* Mn2Te3 (P63/mcm): HSE06 calculated band gap 0.00 eV
* ZnS2O6F2 (P-3): GW (G₀W₀@r2SCAN) calculated band gap 9.32 eV